First-principles data

| formula | case | theory | remark | result |
|---|---|---|---|---|
| Ir(111), with a quarter layer of O in fcc hollows (2×2) | surface Ir atom (bonded to 9 Ir, and to Cl of the adsorbate; 1.2 Å below the adsorbate-free surface's top heavy atom) beside intact adsorbed Si2Cl6, coverage 0.98 per nm² | PBEsol ΔSCF on r2SCAN+rVV10 geometries | its lab check passed, but had no case like this; at best metastable, as a reacted form is lower | Ir 4f7/2 core-level binding energy (CLBE, Fermi-level reference, aligned to one measured peak) 60.25 eV; Ir 4f7/2 relative binding energy (substrate line set to zero) -0.56 eV |
| clean (001)-oriented monoclinic HfO₂ surface | C atom (bonded to 2 H, C and S) of intact adsorbed EtSH, adsorption density 0.95 nm⁻² | PBEsol ΔSCF on r2SCAN+rVV10 geometries | its lab check passed, but had no case like this; the surface is metastable, as it has a lower form; at best metastable, as a reacted form is lower | EB(C 1s) (adsorbate-free surface E_vac = 0, calibrated to one experimental line) 290.97 eV |
| α-quartz SiO₂ | Hf replacing Si, ground-state structure at each charge state q | DD-r2SCAN | not checked against measurements | algebraically smallest eigenvalue of Pij, the elastic dipole tensor, in the 0 charge state (positive if the crystal expands) 0.0 eV; intermediate principal elastic dipole component, charge 0 (sign convention: positive = expansive) 5.1 eV; maximum eigenvalue of the elastic dipole tensor Pij for q = 0 (positive = expansive) 10.3 eV |
| amorphous phase of In-Ga-Zn-O with 5:1:3 cation stoichiometry | O atom (neighbours Ga at 1.90 Å (which has 4 O), Zn at 1.99 Å (4 O), Zn at 2.14 Å (3 O), In at 2.19 Å (5 O); 3.0 Å from the defect) at an O vacancy (charge +1; the missing O was bonded to 2 In and 2 Zn; nearest metals Zn at 2.0 Å, Zn at 2.0 Å, In at 2.5 Å, In at 2.7 Å and Zn at 2.8 Å) | LAK on r2SCAN geometries | not checked against measurements; a learned potential made the glass; it may ionize in a larger cell; this form is never the stable one in HSE06 | one-third of the trace of the ¹⁷O hyperfine tensor -77.5 MHz; principal value of A(¹⁷O) with the smallest magnitude -70.1 MHz; intermediate-magnitude principal value of the ¹⁷O hyperfine tensor -70.4 MHz; ¹⁷O hyperfine coupling Azz (largest-magnitude principal value) -92.0 MHz |